Calculated properties

Formula; Space group; Functional; Remark; E_mix (ref. Rb₂SbF₅ and Cs₂SbF₅, both Cmcm) [meV/atom]
CsRbSbF5; Amm2; r2SCAN+SOC; doubtful: it includes the strain energy of another functional's geometry; 6.010
CsF₁₀Rb₃Sb₂; Amm2, orthorhombic; TPSSh; doubtful: it includes the strain energy of another functional's geometry; 2.269